Calculated properties

Crystal, Space group, Method, CIELAB lightness, a* (CIELAB colour), b*, "CIE 1976 a,b chroma"
Sr2Rh2Al, C2/c, r2SCAN, 77, -2, 5, 5
TaNi12Si3, P4/mmm, r2SCAN, 83, 2, 7, 7
La6Ir4Pd, I-42m, r2SCAN, 77, -2, 2, 3
MnCuAuZn, F-43m, r2SCAN, 85, 3, 34, 34